TaMoS4 (space group Pmma) was studied in rVV10, where its B0 equals 55 GPa.
Within EAM (force field), PtAg8 (space group I4/mmm) is found to have a B0 of 104 GPa.
Within PET-OMAD-S (machine-learned potential), Sc2SbS (space group R3m) is found to have a B0 of 83 GPa.
WMo4Al (space group P-1) was studied in GGA-PBEsol, where its B0 equals 247 GPa.